According to PET-MAD-S 1.6 (machine-learned potential), Hg4ZnSe2Te3 (space group Imm2) has an energy of formation of -0.31 eV/atom. At the WC level, the neutral copper interstitial (Cu_{i}) in Na3HgF6 (sodium mercury fluoride) (space group R3) (30-atom cell, from the pure elements) (remark: doubtful: it includes the strain energy of another functional's geometry) shows a defect formation energy of -3.74 eV. At the DFT-PBEsol level, an arsenic-for-tellurium substitution (AsTe) (site 1 of 2) in Ag2Ga2STe3 (space group C2) (1 in 12) (remark: doubtful: the moment doesn't fit the electron count, so bands are partly filled on this k-mesh) shows a net spin moment of the cell of 0.819 μB and a largest spin moment on one atom of 0.161 μB. At the HISS level, Mg3V2O8 (magnesium vanadium oxide) (space group Cmce) shows a computed widest gap near the Fermi level of 5.968 eV and a computed gap between filled and empty levels of 5.968 eV. Experimentally, it has an optical gap of 3.85 eV (fundamental absorption boundary, optical absorption). According to DFT-PBEsol, the (11-20) facet of IrCo7 intermetallic (space group R-3m) (3.8 Å film) has a surface energy of 2.86 J/m2. According to DFT-r2SCAN, a neutral vacant titanium site (VTi) in ε-Ti2N (24-atom cell) has a mean outward shift of the defect site's first shell of neighbours of 0.028 Å and a largest shift of a host atom of 0.112 Å. At the r2SCAN+SOC level, the (0001) facet of La4Zn2In intermetallic (space group R-3m) (8.4 Å film) shows a density of states within about 0.2 eV of the Fermi level of 1.422 states/eV per atom. According to DFT-r2SCAN, a neutral vacant calcium site (VCa) in CaLaZn intermetallic (space group I4mm) (27-atom cell, from the pure elements) has a defect formation energy of 1.86 eV. At the DFT-r2SCAN level, V substituting for Ti in TiTa2Nb5 (space group I4/mmm) (1 in 4) shows a substitution energy of 0.06 eV. At the DFT-r2SCAN level, Sr3Ru4Sn4 intermetallic (space group I-43m) shows a lattice constant a of 8.118 Å. According to BEEF-vdW, CsYbI3 (cesium ytterbium iodide) (space group Pnma) (remark: 4f levels left out) has a computed band gap of 4.07 eV. At the PET-OMat-S (machine-learned potential) level, I substituting for Te in ScPd5Te (space group P4/mmm) (1 in 4) shows a substitution energy of 1.26 eV. At the GAM level, a tellurium-for-gallium substitution (TeGa) in rock-salt GaN (1 in 16) shows a computed gap between filled and empty levels of 0.000 eV. At the MS2 level, an arsenic-for-tellurium substitution (AsTe) (next to 4 Cd) in BeCd4Te5 (beryllium cadmium telluride) (space group I-4) (1 in 20) (remark: doubtful: it includes the strain energy of another functional's geometry) shows a substitution energy of 1.52 eV. According to DFT-PBEsol, Cu8Si (copper silicide) (space group I4/mmm) (remark: without LO-TO splitting) has a top optical phonon of 279 cm-1. At the DFT-HSE06 level, a neutral copper-on-aluminum antisite (CuAl) in ScCu2Al intermetallic (space group Fm-3m) (32-atom cell) shows a density of states within about 0.4 eV of the Fermi level of 0.324 states/eV per atom. At the DFT-PBEsol level, the neutral hydrogen interstitial (H_{i}) in Ba2AuP (barium gold phosphide) (space group R-3m) (28-atom cell) (remark: doubtful) shows a net spin moment of the cell of 0.249 μB and a largest spin moment on one atom of 0.007 μB. According to DFT-HSE06, Rb substituting for K in Cs5KBi2 (space group P-6m2) (1 in 4) has a computed widest gap near the Fermi level of 0.241 eV and a computed gap between filled and empty levels of 0.241 eV. At the rev-vdW-DF2 level, a neutral vacant gallium site (VGa) (7-fold site) in CaPdGa11 intermetallic (space group P-1) (26-atom cell, from the pure elements) (remark: doubtful: it includes the strain energy of another functional's geometry) shows a defect formation energy of -0.34 eV. At the DFT-HSE06 level, a neutral Hf-on-Pd antisite (site 2 of 5) in HfPd14Ag (space group P4/mmm) (32-atom cell, from the pure elements) (remark: doubtful: it includes the strain energy of another functional's geometry) shows a defect formation energy of -3.99 eV. At the DFT-HSE06 level, HfZr3Pt4Ga2Bi2 (space group C2) shows a mean electron mass of 0.69 m_e. According to DFT-r2SCAN, Pd substituting for Li in CsLi2BiBr6 (space group R-3) (1 in 6) has a substitution energy of 3.61 eV. According to r2SCAN+D3(BJ), a neutral vacant oxygen site (VO) (site 1 of 2) in La2IrRhP2O2 (space group P-4m2) (32-atom cell) has a density of states within about 0.4 eV of the Fermi level of 0.470 states/eV per atom. According to HISS, a zirconium-for-titanium substitution (Zr_{Ti}) (site 1 of 6) in Ti6V2CN3 (space group Cm) (1 in 18) has a density of states within about 0.4 eV of the Fermi level of 0.392 states/eV per atom. According to DFT-PBEsol, the (100) facet of Y4Sc3 intermetallic (space group I4/mmm) (8.5 Å film) has a density of states within about 0.2 eV of the Fermi level of 1.806 states/eV per atom. According to DFT-PBEsol, the (11-20) surface of ZnO (space group R3m) (9.7 Å film) has a computed band gap of 1.20 eV. In experiments on bulk ZnO (phase not stated), the band gap is 3.44 eV (4 K, direct). According to DFT-PBEsol, the (10-11) facet of Ti7Cr6 intermetallic (space group R-3m) (12.3 Å film) has a density of states within about 0.2 eV of the Fermi level of 1.164 states/eV per atom. According to SevenNet-l3i5 (machine-learned potential), BaGe7As12 (space group R-3) has an elastic constant C44 of 10.48 GPa, a highest zone-centre vibration of the computed cell of 221.7 cm⁻¹, a Poisson's ratio (Hill average) of 0.300, a longitudinal speed of sound in a polycrystal of 2.858 km/s, a transverse speed of sound in a polycrystal of 1.529 km/s and an elastic Debye temperature of 172.6 K. According to DFT-r2SCAN, a fluorine-for-oxygen substitution (FO) (site 3 of 4) in Bi2Fe4O9 (bismuth iron oxide) (space group Pbam) (1 in 18) (remark: not the ground state) has a net spin moment of the cell of 39 μB and a largest spin moment on one atom of 3.994 μB. According to vdW-DF, a (001) surface slab of MoNiB2 (molybdenum nickel boride) (about 13 Å thick (on the ordered crystal's own axes)) has a density of states within about 0.2 eV of the Fermi level of 0.324 states/eV per atom. According to DFT-PBEsol, KNa3O2 (potassium sodium oxide) (space group Imma) has an energy of mixing from K2O and Na2O in the P42/mnm structure of 20.76 meV/atom. At the DFT-HSE06 level, Ga2Al2AsSb3 (space group C2) shows a computed widest gap near the Fermi level of 1.313 eV and a computed gap between filled and empty levels of 1.313 eV.